Relaxed structures from a DFT study of P on Al's site in Al2O3 (R-3c)

They can include metastable forms, forms that only their symmetry keeps from distorting, and reference structures, such as a clean host or a free molecule. Many lattices were held, and may come from another functional. Learned potentials proposed many of the starting structures, and made any amorphous part.

A supercell with the defect (31 Al, 48 O and 1 P atoms, charge -4), relaxed in r2SCAN:
80
Lattice="4.7596 8.2438 0 9.5191 0 0 4.7596 -2.7479 -8.6642" pbc="T T T"
Al 14.286 -0.024 -8.454
Al 11.889 4.155 -8.421
Al 16.682 4.162 -8.434
O 7.701 0.097 -7.848
O 5.703 -1.357 -7.563
O 12.653 -0.103 -7.635
O 10.277 1.54 -7.554
O 14.961 1.504 -7.617
O 8.059 2.8 -7.646
O 12.808 2.753 -7.596
O 10.265 4.043 -7.555
O 15.019 3.97 -7.597
O 12.656 5.643 -7.594
O 17.427 5.618 -7.561
O 10.494 -1.475 -7.541
Al 9.435 -0.039 -7.505
Al 7.078 1.464 -6.754
Al 11.966 1.353 -6.694
Al 14.289 5.35 -6.697
Al 9.555 5.536 -6.725
Al 14.271 2.701 -6.263
Al 9.545 2.833 -6.273
Al 11.936 -1.41 -6.216
Al 7.141 -1.282 -6.129
O 11.51 0.107 -5.452
O 6.207 0.213 -5.45
O 8.424 1.719 -5.5
O 4.078 -1.495 -5.398
O 13.391 1.428 -5.411
O 11.147 2.637 -5.399
O 6.341 2.697 -5.448
O 13.534 4.054 -5.426
O 8.813 4.288 -5.413
O 15.818 5.435 -5.393
O 10.996 5.505 -5.394
O 13.57 6.249 -5.365
P 8.96 -0.193 -5.329
Al 7.156 4.062 -4.565
Al 11.942 4.09 -4.556
Al 4.676 0.061 -4.54
Al 7.2 1.26 -4.09
Al 11.764 1.301 -4.085
Al 9.526 5.506 -4.087
Al 14.346 5.491 -3.968
O 7.883 2.857 -3.272
O 10.429 4.133 -3.254
O 3.287 -0.029 -3.236
O 5.466 1.261 -3.227
O 12.599 2.832 -3.236
O 5.705 4.084 -3.229
O 7.887 5.376 -3.223
O 12.603 5.375 -3.241
O 10.231 6.973 -3.218
O 10.278 1.319 -3.125
O 15.037 6.852 -3.07
O 7.854 0.08 -2.928
Al 9.516 2.742 -2.4
Al 11.873 6.845 -2.355
Al 7.138 6.855 -2.362
Al 4.752 2.725 -2.248
Al 9.496 -0.004 -2.107
Al 4.754 0.014 -1.918
Al 7.133 4.096 -1.927
Al 11.904 4.104 -1.941
O 4.027 4.093 -1.205
O 1.653 -0.116 -1.053
O 3.99 1.433 -1.129
O 6.278 2.729 -1.134
O 10.937 2.776 -1.096
O 8.789 4.025 -1.104
O 11.147 5.596 -1.093
O 8.598 6.859 -1.074
O 13.349 6.872 -1.058
O 6.336 -0.135 -0.97
O 8.803 1.494 -1.049
O 6.441 5.574 -1.019
Al 2.405 1.411 -0.266
Al 7.12 1.408 -0.262
Al 4.737 5.448 -0.289
Al 9.508 5.488 -0.246

A supercell with the defect (31 Al, 48 O and 1 P atoms, charge -4), relaxed in HSE06:
80
Lattice="4.7596 8.2438 0 9.5191 0 0 4.7596 -2.7479 -8.6642" pbc="T T T"
Al 14.286 -0.024 -8.454
Al 11.889 4.157 -8.418
Al 16.683 4.163 -8.434
O 7.703 0.1 -7.848
O 5.703 -1.356 -7.561
O 12.654 -0.103 -7.636
O 10.276 1.539 -7.554
O 14.962 1.504 -7.616
O 8.059 2.803 -7.646
O 12.808 2.753 -7.597
O 10.265 4.042 -7.554
O 15.019 3.971 -7.597
O 12.656 5.645 -7.59
O 17.428 5.619 -7.562
O 10.497 -1.476 -7.542
Al 9.437 -0.042 -7.503
Al 7.08 1.465 -6.756
Al 11.966 1.352 -6.696
Al 14.29 5.348 -6.696
Al 9.555 5.534 -6.726
Al 14.272 2.699 -6.26
Al 9.544 2.829 -6.271
Al 11.936 -1.411 -6.215
Al 7.132 -1.28 -6.132
O 11.505 0.108 -5.455
O 8.423 1.708 -5.503
O 4.078 -1.496 -5.398
O 6.206 0.215 -5.446
O 13.388 1.426 -5.412
O 11.147 2.637 -5.399
O 6.342 2.695 -5.447
O 13.533 4.051 -5.428
O 8.816 4.286 -5.412
O 15.826 5.432 -5.394
O 10.997 5.506 -5.394
O 13.586 6.246 -5.359
P 8.958 -0.208 -5.329
Al 7.159 4.062 -4.566
Al 11.943 4.09 -4.558
Al 4.674 0.061 -4.54
Al 7.192 1.266 -4.09
Al 11.761 1.302 -4.086
Al 9.527 5.506 -4.085
Al 14.349 5.489 -3.961
O 7.884 2.858 -3.273
O 10.43 4.134 -3.254
O 3.286 -0.029 -3.236
O 5.463 1.262 -3.225
O 12.598 2.833 -3.236
O 5.706 4.083 -3.229
O 7.888 5.376 -3.221
O 12.603 5.376 -3.241
O 10.23 6.975 -3.218
O 10.277 1.32 -3.125
O 15.04 6.854 -3.069
O 7.854 0.081 -2.935
Al 9.518 2.743 -2.401
Al 11.872 6.847 -2.357
Al 7.139 6.855 -2.36
Al 4.751 2.726 -2.246
Al 9.495 -0.003 -2.111
Al 4.753 0.015 -1.916
Al 7.134 4.096 -1.925
Al 11.905 4.105 -1.941
O 4.027 4.094 -1.206
O 1.655 -0.115 -1.051
O 3.991 1.434 -1.127
O 8.803 1.495 -1.05
O 6.279 2.73 -1.134
O 10.937 2.777 -1.096
O 8.79 4.025 -1.104
O 11.147 5.598 -1.094
O 8.598 6.86 -1.073
O 13.348 6.874 -1.061
O 6.337 -0.133 -0.971
O 6.44 5.574 -1.019
Al 2.407 1.412 -0.267
Al 7.122 1.41 -0.265
Al 4.737 5.449 -0.291
Al 9.508 5.489 -0.246

A supercell with the defect (31 Al, 48 O and 1 P atoms, charge -4), relaxed in PBEsol:
80
Lattice="4.7596 8.2438 0 9.5191 0 0 4.7596 -2.7479 -8.6642" pbc="T T T"
Al 14.284 -0.023 -8.45
Al 11.892 4.156 -8.419
Al 16.683 4.156 -8.43
O 7.683 0.11 -7.873
O 5.703 -1.356 -7.565
O 12.649 -0.107 -7.628
Al 9.434 -0.043 -7.579
O 14.959 1.502 -7.61
O 10.286 1.551 -7.567
O 8.065 2.797 -7.639
O 12.81 2.756 -7.59
O 10.264 4.046 -7.562
O 15.021 3.965 -7.591
O 12.652 5.645 -7.594
O 17.428 5.617 -7.563
O 10.501 -1.489 -7.55
Al 7.088 1.449 -6.749
Al 11.959 1.352 -6.693
Al 14.289 5.356 -6.702
Al 9.557 5.539 -6.726
Al 14.274 2.7 -6.256
Al 9.549 2.836 -6.278
Al 11.931 -1.41 -6.216
Al 7.152 -1.278 -6.125
O 8.435 1.731 -5.481
O 4.076 -1.495 -5.397
P 8.982 -0.159 -5.354
O 11.505 0.103 -5.438
O 6.204 0.211 -5.445
O 13.383 1.432 -5.399
O 11.151 2.64 -5.402
O 6.345 2.687 -5.436
O 13.544 4.061 -5.41
O 8.813 4.292 -5.413
O 15.812 5.433 -5.393
O 10.996 5.506 -5.395
O 13.56 6.26 -5.37
Al 7.16 4.064 -4.563
Al 11.939 4.095 -4.556
Al 4.669 0.056 -4.536
Al 7.189 1.269 -4.091
Al 11.768 1.307 -4.081
Al 9.526 5.506 -4.086
Al 14.342 5.485 -3.978
O 7.875 2.858 -3.261
O 10.429 4.133 -3.254
O 3.287 -0.023 -3.224
O 5.464 1.263 -3.219
O 12.599 2.83 -3.229
O 5.704 4.08 -3.225
O 7.885 5.374 -3.223
O 12.602 5.372 -3.239
O 10.227 6.976 -3.217
O 10.27 1.317 -3.136
O 15.033 6.856 -3.085
O 7.858 0.077 -2.947
Al 9.513 2.741 -2.404
Al 11.872 6.845 -2.359
Al 7.134 6.854 -2.366
Al 4.751 2.727 -2.251
Al 9.495 -0.005 -2.113
Al 4.753 0.015 -1.91
Al 7.13 4.095 -1.919
Al 11.904 4.101 -1.932
O 4.032 4.089 -1.195
O 1.649 -0.117 -1.059
O 4 1.442 -1.103
O 8.801 1.489 -1.052
O 6.266 2.732 -1.112
O 10.928 2.772 -1.103
O 8.787 4.023 -1.098
O 11.149 5.594 -1.088
O 8.598 6.86 -1.07
O 13.35 6.875 -1.063
O 6.339 -0.142 -0.973
O 6.445 5.579 -1.022
Al 2.393 1.408 -0.268
Al 7.124 1.399 -0.263
Al 4.743 5.457 -0.29
Al 9.508 5.487 -0.242

A supercell with the defect (31 Al, 48 O and 1 P atoms, charge -4), relaxed in RPBE:
80
Lattice="4.7596 8.2438 0 9.5191 0 0 4.7596 -2.7479 -8.6642" pbc="T T T"
Al 14.284 -0.024 -8.451
Al 11.892 4.157 -8.42
Al 16.684 4.157 -8.429
O 7.687 0.11 -7.873
O 10.495 -1.488 -7.551
O 5.7 -1.355 -7.565
O 12.651 -0.104 -7.627
Al 9.434 -0.042 -7.57
O 10.289 1.547 -7.57
O 14.963 1.498 -7.609
O 8.062 2.797 -7.639
O 12.805 2.756 -7.59
O 15.023 3.97 -7.591
O 10.266 4.051 -7.562
O 12.654 5.641 -7.595
O 17.429 5.614 -7.562
Al 7.092 1.448 -6.746
Al 11.959 1.351 -6.692
Al 14.286 5.357 -6.701
Al 9.557 5.541 -6.726
Al 14.274 2.699 -6.257
Al 9.553 2.84 -6.281
Al 11.929 -1.41 -6.215
Al 7.155 -1.273 -6.125
O 8.444 1.737 -5.477
O 4.073 -1.49 -5.396
P 8.979 -0.152 -5.354
O 11.496 0.101 -5.435
O 6.202 0.205 -5.443
O 13.385 1.43 -5.399
O 11.15 2.644 -5.401
O 6.345 2.688 -5.435
O 13.543 4.058 -5.41
O 8.811 4.291 -5.414
O 15.813 5.434 -5.392
O 11 5.507 -5.395
O 13.555 6.264 -5.368
Al 7.159 4.062 -4.562
Al 11.94 4.095 -4.556
Al 4.669 0.056 -4.533
Al 7.193 1.263 -4.092
Al 11.765 1.307 -4.081
Al 9.526 5.506 -4.086
Al 14.343 5.487 -3.978
O 7.875 2.853 -3.259
O 10.425 4.132 -3.254
O 3.283 -0.022 -3.223
O 5.468 1.267 -3.219
O 12.602 2.825 -3.229
O 5.698 4.08 -3.225
O 7.887 5.377 -3.223
O 12.605 5.374 -3.238
O 10.229 6.972 -3.217
O 10.265 1.318 -3.144
O 15.037 6.86 -3.093
O 7.858 0.07 -2.951
Al 9.512 2.74 -2.405
Al 11.872 6.842 -2.359
Al 7.134 6.854 -2.368
Al 4.75 2.726 -2.248
Al 9.496 -0.006 -2.117
Al 4.754 0.016 -1.909
Al 7.128 4.094 -1.919
Al 11.905 4.1 -1.932
O 4.03 4.089 -1.192
O 1.645 -0.113 -1.06
O 4.001 1.439 -1.1
O 8.799 1.484 -1.052
O 6.266 2.734 -1.107
O 10.931 2.769 -1.105
O 8.784 4.026 -1.098
O 11.148 5.589 -1.088
O 8.602 6.86 -1.07
O 13.356 6.875 -1.062
O 6.338 -0.138 -0.973
O 6.442 5.577 -1.024
Al 2.394 1.406 -0.268
Al 7.123 1.401 -0.263
Al 4.742 5.455 -0.291
Al 9.508 5.487 -0.242
